First-principles data

Within ωB97M-V//ωB97X-D3(BJ), the gas-phase protolysis AlHCl2 + H2 → AlH2Cl + HCl is found to have an Eckart-barrier tunneling enhancement factor at the highest saddle point at 100 °C of 1, an Eckart-barrier tunneling enhancement factor at the highest saddle point at 200 °C of 1, an Eckart-barrier tunneling enhancement factor at the highest saddle point at 300 °C of 1 and an Eckart-barrier tunneling enhancement factor at the highest saddle point at 400 °C of 1.